First-principles data

Crystal & Symmetry & Functional & Calculated energy band gap [eV] \\
\hline
ordered W$_{0.5}$Mo$_{0.5}$Mn & Fm$\bar{3}$m & DFT-r2SCAN & 0.00 \\